Computed values

Q: What does r²SCAN give for cubic niobium nitride in Fm3̄m, No. 225?
A: The 4d orbital population per Nb atom (occupied states) is 3.5, the occupied Nb 4d band center relative to the Fermi level is -4.46 eV, the 2p orbital population per N atom (occupied states) is 4.1 and the occupied N 2p band center relative to the Fermi level is -6.36 eV.

Q: What does r²SCAN give for rhombohedral Cu1 Pt2 Sc4 Zn1 in R3̄m, No. 166?
A: The 3d orbital population per Sc atom (occupied states) is 1.9, the occupied Sc 3d band center relative to the Fermi level is -2.37 eV, the 5d orbital population per Pt atom (occupied states) is 9.0, the occupied Pt 5d band center relative to the Fermi level is -3.88 eV, the 3d orbital population per Cu atom (occupied states) is 9.7 and the occupied Cu 3d band center relative to the Fermi level is -3.21 eV.

Q: What does r²SCAN give for monoclinic C3 In3 Mo4 Ti2 in C2/c, No. 15?
A: The 5p orbital population per In atom (occupied states) is 2.2, the occupied In 5p band center relative to the Fermi level is -3.53 eV, the 2p orbital population per C atom (occupied states) is 3.2 and the occupied C 2p band center relative to the Fermi level is -5.05 eV.

Task: estimate the r²SCAN+U result for Rb2GaNpBr6 in P21/c.
Answer: 5f orbital population per Np atom (occupied states) 4.2, mean energy of the filled neptunium 5f states measured from the valence band edge -0.50 eV, 4p orbital population per Br atom (occupied states) 5.5 and mean energy of the filled bromine 4p states measured from the valence band edge -2.54 eV

Task: estimate the r²SCAN result for rhombohedral magnesium orthoborate in R3̄c, No. 167.
Answer: 2p orbital population per B atom (occupied states) 1.0, mean energy of the filled boron 2p states measured from the valence band edge -4.81 eV, 2p orbital population per O atom (occupied states) 5.2 and mean energy of the filled oxygen 2p states measured from the valence band edge -3.03 eV

Task: estimate the r²SCAN+rVV10 result for CaAg2SiSe4 in I222.
Answer: 4d orbital population per Ag atom (occupied states) 9.8, mean energy of the filled silver 4d states measured from the valence band edge -4.71 eV, 3p orbital population per Si atom (occupied states) 2.3, 4p orbital population per Se atom (occupied states) 4.8 and mean energy of the filled selenium 4p states measured from the valence band edge -4.06 eV

Q: What does r²SCAN+rVV10 give for Cs2HgNbBr6 in R-3m?
A: The 5p orbital population per Cs atom (occupied states) is 6.0, the mean energy of the filled cesium 5p states measured from the valence band edge is -8.55 eV, the 5d orbital population per Hg atom (occupied states) is 10, the mean energy of the filled mercury 5d states measured from the valence band edge is -5.22 eV, the 4d orbital population per Nb atom (occupied states) is 3.7 and the 4p orbital population per Br atom (occupied states) is 5.4.

Q: What does r²SCAN give for tetragonal Cr1 Ga2 Mo5 in P4̄m2, No. 115?
A: The 4p orbital population per Ga atom (occupied states) is 2.3 and the occupied Ga 4p band center relative to the Fermi level is -3.41 eV.

Task: estimate the r²SCAN result for orthorhombic Hf1 Ni1 Si2 in Immm, No. 71.
Answer: 5d orbital population per Hf atom (occupied states) 3.4, occupied Hf 5d band center relative to the Fermi level -3.03 eV, 3d orbital population per Ni atom (occupied states) 8.9, occupied Ni 3d band center relative to the Fermi level -2.73 eV, 3p orbital population per Si atom (occupied states) 2.9 and occupied Si 3p band center relative to the Fermi level -4.29 eV

Task: estimate the r²SCAN result for Cs2NaAl3F12 in R-3m.
Answer: 5p orbital population per Cs atom (occupied states) 5.9, mean energy of the filled cesium 5p states measured from the valence band edge -4.22 eV, 3p orbital population per Al atom (occupied states) 0.5, mean energy of the filled aluminum 3p states measured from the valence band edge -3.54 eV, 2p orbital population per F atom (occupied states) 5.7 and mean energy of the filled fluorine 2p states measured from the valence band edge -1.71 eV

Task: estimate the r²SCAN result for orthorhombic Ba1 La2 N4 V1 in Cmcm, No. 63.
Answer: 5p orbital population per Ba atom (occupied states) 5.9, occupied Ba 5p band center relative to the Fermi level -14.25 eV, 5d orbital population per La atom (occupied states) 1.5, occupied La 5d band center relative to the Fermi level -3.23 eV, 4f orbital population per La atom (occupied states) 0.2 and occupied La 4f band center relative to the Fermi level -2.83 eV

Q: What does r²SCAN give for trigonal Cd1 I1 Ni1 O6 in P3̄1c, No. 163?
A: The 4d orbital population per Cd atom (occupied states) is 9.9, the mean energy of the filled cadmium 4d states measured from the valence band edge is -6.93 eV, the 3d orbital population per Ni atom (occupied states) is 8.1, the mean energy of the filled nickel 3d states measured from the valence band edge is -2.62 eV, the 5p orbital population per I atom (occupied states) is 1.4 and the mean energy of the filled iodine 5p states measured from the valence band edge is -7.19 eV.